Computed values

crystal & space group & system & method & calculated largest spacing between adjacent energy levels near the Fermi level [eV] & calculated ε(lowest unoccupied) − ε(highest occupied) [eV] & total spin magnetic moment of the cell [μB] & maximum spin magnetic moment on a single atom [μB] \\
\hline
TlCdCrCl6 & P312 & neutral Cd on the Cl site, 27 atoms per supercell & PBE0-1/3 & 3.416 & 3.416 & 10 & 3.577 \\